{"compound": "Ca₂ScBiO₆", "space_group": "P4/mmm", "method": "MACE-MPA-0 (machine-learned potential)", "formation energy per atom [eV/atom]": -2.38}
{"compound": "ScSbSeTe2", "system": "sheet", "method": "optB88-vdW", "formation energy per atom [eV/atom]": -0.72}
{"compound": "NiCuSn2", "space_group": "P-3m1", "method": "SevenNet-0 (machine-learned potential)", "formation energy per atom [eV/atom]": -0.14}
{"compound": "ScCu₂InO₄", "space_group": "C2/m", "method": "SevenNet-0+D3(BJ) (machine-learned potential)", "formation energy per atom [eV/atom]": -1.79}
{"compound": "GaSb11", "space_group": "Cm", "method": "DFT-r2SCAN", "remark": "doubtful: it includes the strain energy of another functional's geometry", "formation energy per atom [eV/atom]": 0.05}
{"compound": "TiTa", "space_group": "R3̄m", "method": "DFT-PBEsol", "formation energy per atom [eV/atom]": 0.15}
{"compound": "CsFeSe₂O₈", "space_group": "P321", "method": "PBE+U", "formation energy per atom [eV/atom]": -1.44}
{"compound": "Na₄AsI", "space_group": "I4/mmm", "method": "DFT-PBE", "formation energy per atom [eV/atom]": -0.53}
{"compound": "InBTeF4", "space_group": "F-43m", "method": "DFT-r2SCAN", "formation energy per atom [eV/atom]": -2.12}
{"compound": "Zr₃CN", "space_group": "R3̄", "method": "SCAN", "remark": "doubtful: it includes the strain energy of another functional's geometry", "formation energy per atom [eV/atom]": -1.18}
{"compound": "Sc₃InAl₂N₆", "space_group": "P3m1", "method": "DFT-PBE", "remark": "doubtful: it includes the strain energy of another functional's geometry", "formation energy per atom [eV/atom]": -1.19}
{"compound": "W₂CoAsP₂", "space_group": "C2/m", "method": "DFT-PBE", "formation energy per atom [eV/atom]": -0.24}
{"compound": "AuScSSe", "space_group": "R3m", "method": "DFT-PBEsol", "remark": "doubtful: it includes the strain energy of another functional's geometry", "formation energy per atom [eV/atom]": -0.95}
{"compound": "PtNiGeSi", "space_group": "Pm", "method": "PET-OMat-S (machine-learned potential)", "formation energy per atom [eV/atom]": -0.47}
{"compound": "Ti3AlN", "space_group": "Pm-3m", "method": "DFT-PBE", "remark": "doubtful: it includes the strain energy of another functional's geometry", "formation energy per atom [eV/atom]": -0.95}
{"compound": "Pb₃GeO₄", "space_group": "Cm", "method": "rev-vdW-DF2", "formation energy per atom [eV/atom]": -1.23}
{"compound": "CoHf₂", "space_group": "Fm3̄m", "method": "SCAN", "formation energy per atom [eV/atom]": -0.11}
{"compound": "O1-NiO2", "space_group": "P-3m1", "method": "DFT (LDA)", "formation energy per atom [eV/atom]": -0.95}
{"compound": "β-cobalt aluminide", "method": "DFT-PBEsol", "formation energy per atom [eV/atom]": -0.63, "measured": "formation enthalpy -108.4 kJ/mol (B2)"}
{"compound": "Ba₄Bi₃", "space_group": "I4̄3d", "method": "DFT (LDA)", "remark": "doubtful: it includes the strain energy of another functional's geometry", "formation energy per atom [eV/atom]": -0.98}
{"compound": "W4PCl", "space_group": "P4mm", "method": "DFT-PBE", "remark": "doubtful: it includes the strain energy of another functional's geometry", "formation energy per atom [eV/atom]": 0.10}
{"compound": "In3PAsN", "space_group": "Pm", "method": "PW91", "formation energy per atom [eV/atom]": -0.06}
{"compound": "ZrF4", "space_group": "P2/c", "method": "DFT (LDA)", "remark": "doubtful: it includes the strain energy of another functional's geometry", "formation energy per atom [eV/atom]": -3.92, "measured": "ZrF4 (C2/c): formation enthalpy -457 kcal/mol, or -3.96 eV/atom"}
{"compound": "Ru3NiGeSi2", "space_group": "Pnma", "method": "DFT-PBE", "formation energy per atom [eV/atom]": -0.44}